Calculated properties

compound & symmetry & method & calculated bandgap [eV] \\
\hline
KSi3As3 & Pmn21 & HSE06 & 1.48 \\